Simulation summary

bare Cu(111), ordered monolayer of the sulfonic acid C12H26O3S (R-SO3H → RSO3* + ½ H2, R = dodecyl), 3.64 molecules per nm², 1 per cell by optB88-vdW on rev-vdW-DF2 geometries (remark: not checked against measurements; noisy by about 0.05 eV) -> work function of the uncoated surface 5.08 eV
clean Mo(110), ordered monolayer of the amine C12H27N (R-NH2 → RNH2*, R = dodecyl), 4.09 molecules/nm², 2 per cell by optB88-vdW on rev-vdW-DF2 geometries (remark: not checked against measurements; noisy by about 0.05 eV) -> work function of the uncoated surface 4.85 eV
clean Ta(110), ordered monolayer of the phosphonic acid C12H27O3P (R-PO(OH)2 → RPO3H* + ½ H2, R = dodecyl), 4.35 molecules/nm², 1 per cell by optB88-vdW on rev-vdW-DF2 geometries (remark: not checked against measurements; noisy by about 0.05 eV) -> work function of the uncoated surface 4.99 eV
clean W(110), ordered monolayer of the alkyne C20H38 (R-C≡CH → RCC* + ½ H2, R = octadecyl), 4.04 molecules/nm², 2 per cell by optB88-vdW on rev-vdW-DF2 geometries (remark: not checked against measurements; noisy by about 0.05 eV) -> work function of the uncoated surface 5.06 eV
bare TiN(100), ordered monolayer of the phosphonic acid C4H11O3P (R-PO(OH)2 → RPO3H* + ½ H2, R = butyl), 4.48 molecules per nm², 2 per cell by optB88-vdW on rev-vdW-DF2 geometries (remark: not checked against measurements; noisy by about 0.05 eV) -> work function of the uncoated surface 3.18 eV
clean Ru(0001), ordered monolayer of the sulfonic acid C4H10O3S (R-SO3H → RSO3* + ½ H2, R = butyl), 3.17 molecules/nm², 1 per cell by optB88-vdW on rev-vdW-DF2 geometries (remark: not checked against measurements; noisy by about 0.05 eV) -> work function of the uncoated surface 5.32 eV
clean Ir(111), ordered monolayer of the phosphonic acid C12H27O3P (R-PO(OH)2 → RPO3H* + ½ H2, R = dodecyl), 4.49 molecules/nm², 2 per cell by BEEF-vdW on rev-vdW-DF2 geometries (remark: not checked against measurements) -> work function of the uncoated surface 5.72 eV
clean Ag(111), ordered monolayer of the thiol C18H38S (R-SH → RS* + ½ H2, R = octadecyl), 3.97 molecules/nm², 2 per cell by BEEF-vdW on rev-vdW-DF2 geometries (remark: not checked against measurements) -> work function of the uncoated surface 4.67 eV